Computed values

Within MS-B86bl, ordered Cd0.5Zn0.5Se in #33 (remark: doubtful: it includes the strain energy of another functional's geometry) is found to have a formation energy of -0.6 eV/atom.
Within PBEsol, Cu2CdSe4 in #88 is found to have a formation energy of -0.1 eV/atom.
Within HSE06, Zr2Ti4FeAs2 in #38 (remark: doubtful: it includes the strain energy of another functional's geometry) is found to have a formation energy of -0.5 eV/atom.
CaGeH6 in #148 was studied in RPA@r2SCAN (remark: doubtful: it includes the strain energy of another functional's geometry), where its formation energy equals 0.1 eV/atom.
Within PBEsol, TiAgBr6 in #2 is found to have a formation energy of -0.9 eV/atom.
SrScAgTe3 in #12 was studied in optPBE-vdW, where its formation energy equals -1.1 eV/atom.
CoPtNi6Si8 in #6 was studied in LDA (remark: doubtful: it includes the strain energy of another functional's geometry), where its formation energy equals -0.6 eV/atom.
Cr2MoCu12 in #87 was studied in LDA (remark: doubtful: it includes the strain energy of another functional's geometry), where its formation energy equals 0.3 eV/atom.
Within PBEsol, IrAsF6 in #148 is found to have a formation energy of -1.6 eV/atom.
Within r²SCAN, Nb10Ga7 in #162 is found to have a formation energy of -0.4 eV/atom.
Fe3Pt4Cu in #123 was studied in r²SCAN, where its formation energy equals -0.3 eV/atom.
Within LDA, Ti2FeF9 in #164 is found to have a formation energy of -3.4 eV/atom.